| crystal | space group | system | functional | remark | result |
|---|---|---|---|---|---|
| Ni substituting for Al at the coincidence interface of RuAl(110) with Ti-terminated TiN(111) | - | solute occupying an Al site 1.5 Å from the interface plane, one per 1.64 nm², surface cells matched 13:21, rotated by 11.3°, TiN strained 1.7% and -1.2% | DFT-r2SCAN | not checked against measurements; an idealized interface, with no sites tried inside the TiN | segregation energy from a substitutional site in bulk RuAl (negative if bound) -0.30 eV |
| layered hexagonal phase of AlN with hafnium on 6.25% of the cation sites and a compensating cation-vacancy concentration of 2.08% of those sites, constrained to stay flat | - | film constrained in plane to the (0001) net of the wurtzite phase, equibiaxial strain +3%, alloy modeled by one Al44Hf3N48 SQS | r2SCAN+rVV10 | not checked against measurements | lattice constant a 3.233 Å; lattice constant c 4.322 Å |
| surface reaction IrCl3(ads) + Zn(ads) → IrCl2(ads) + ZnCl(ads) on Ir(111) bearing 15.5 preadsorbed Zn per nm² | - | 1.03 nm² of surface per periodic cell | rev-vdW-DF2 | this method missed its lab check on clean surfaces' barriers; it may split as it lands; the path may rise further; the barrier may be too low, as DFT didn't follow the whole path; only an estimate, as no saddle converged; the top lies below the separated reactants or products | activation barrier from the separately adsorbed reactants -0.69 eV |
| Si(111), with one OH on each top Si atom | - | reaction O-H* + Ti(NMe2)4 → O-Ti(NMe2)3* + HNMe2 (first ligand exchange), 1.15 nm² cell | r2SCAN+rVV10 | the saddle may be that of another motion | zero-point correction to the activation barrier (from an intermediate) 0.01 eV; zero-point correction to the transition-state energy (relative to the separated reactants) -0.03 eV |
| Mn adatom on Rh(111) | - | - | DFT-PBEsol | the same calculation in r2SCAN+rVV10 missed its lab check on metal adatoms | adsorption energy from the free atom (negative if bound) -3.982 eV |
| HfO2 | Pca21 | (C_O + N_O) complex, charge 0, spin 1/2, on the O site with 4 Hf at a mean 2.18 Å and the O site with 4 Hf at a mean 2.18 Å, about C1 symmetry, nucleus: O with 3 Hf at 2.01 to 2.26 Å, 2.59 Å from the atom with the most spin | DD-PBE0 on HSE06 geometries | the electron may be partly the host's own | isotropic ¹⁷O hyperfine coupling a -10.2 MHz; axial ¹⁷O hyperfine coupling b (A∥ = a + 2b) -4.23 MHz; quadrupole coupling eQVzz/h of ¹⁷O 1.80 MHz; net spin on the atom (in its Voronoi cell) 0.031 electrons |
| α-Al2O3 | R-3c | Cl on O's site next to Hf on Al's site, charge +1, spin 1/2, about C1 symmetry, nucleus: Al with 5 O at 1.77 to 2.04 Å and 1 Cl at 2.13 Å, 4.06 Å from the atom with the most spin | PBEsol on HSE06 geometries | - | quadrupole coupling eQVzz/h of ²⁷Al -6.16 MHz; net spin on the atom (in its Voronoi cell) 0.020 electrons |
| bare Cu(111) | - | surface Cu atom (bonded to 9 Cu, and to C of the adsorbate; 0.1 Å above the adsorbate-free surface's top heavy atom; one of 5 alike) beside the adsorbed product of the step ZnEt* → Zn* + Et* (earlier: ZnEt2 dissociates at its bond to Et), coverage 1.14 per nm² | r2SCAN on r2SCAN+rVV10 geometries | the product may have lower forms | Bader charge of Cu (ground state) 0.11 e; Bader charge of Cu (with the core hole, counting its charge) 0.61 e; range of the initial-state Cu 2p3/2 shifts over the like atoms (highest less lowest) 0.17 eV |
| the gas-phase dissociation Sc(OH)(OEt)2 → Sc(OH)(OEt) + OEt | - | - | r2SCAN-D4//ωB97X-D3(BJ) | not checked against measurements; a structure keeps a stray imaginary mode | bond dissociation energy at 0 K 4.68 eV |
| 3C-SiC | F-43m | Co_Si defect, total magnetization (μB): 3 for q = 0, 4 for q = -1, metastable minimum for q = 0 | r2SCAN + one-dimensional multiphonon theory with HSE06 coupling | a lower electronic state was found; the spin is unsure; the carrier changes its orbital on the way; from an extrapolated curve; other routes probably dominate; such values missed their lab check badly, and real capture can be far faster | direct multiphonon capture cross-section at 300 K (electron capture at charge 0) 1.5e-17 cm²; direct multiphonon capture cross-section at 300 K (hole capture at charge -1) 1.3e-15 cm² |
| α-cristobalite SiO2(101) with 4.9 Q3 silanols (single Si-OH) per nm² | - | reaction Cr(CO)6 → Cr(CO)5* + CO (neutral ligand's displacement), cell cross-section 1.63 nm² parallel to the surface | r2SCAN+rVV10 | not checked against measurements | adsorption energy before reaction (negative if bound) -0.54 eV; reaction energy (from the separated reactants to the separated products) 0.71 eV; reaction energy (from the separated reactants to the separated products, at the best site found) 0.65 eV; reaction energy (from the separated reactants to the adsorbed products, before desorption) 0.54 eV; desorption energy of the gaseous product 0.16 eV |
| one F atom on free-standing graphene with a single C vacancy whose 3 rim atoms are replaced by N | - | - | RPBE-D3(0) on r2SCAN+rVV10 geometries | r2SCAN+rVV10 missed the one such barrier measured; partly strain, at r2SCAN+rVV10's lattice constant | energy relative to the free atom (at the transition state for passing through) 1.59 eV; energy relative to ½ F2 (at the transition state for passing through) 2.56 eV; energy relative to an adatom on the pristine sheet (at the transition state for passing through) 3.12 eV |